Computed values

compound; system; theory; remark; Bader charge of In (ground state) [e]; Bader charge of In (with the core hole, counting its charge) [e]
adsorbate-free In2O3(111) in the bixbyite structure; "surface In atom (bonded to 6 O; 1.1 Å below the surface's top heavy atom; one of 3 alike)"; r2SCAN on r2SCAN+rVV10 geometries; -; 1.92; 2.35
non-crystalline InGaZnO4 carrying 6.9 OH per nm² of surface; "surface In atom (bonded to 4 O, and to O of the adsorbate; 1.4 Å below the adsorbate-free surface's top heavy atom) beside reacted CO2 (turned into CHO3 (with OH from the slab, on In and Zn)), at a coverage of 0.86/nm²"; r2SCAN on r2SCAN+rVV10 geometries; "one small patch, and a learned potential made the glass; the surface is metastable, as it has a lower form; other products may be lower"; 1.96; 2.41
bare InP(110); "surface In atom (bonded to 3 P, and to O of the adsorbate; 0.5 Å below the adsorbate-free surface's top heavy atom) beside intact adsorbed acetylacetone (enol), coverage 0.68 per nm²"; r2SCAN on r2SCAN+rVV10 geometries; -; 1.01; 1.18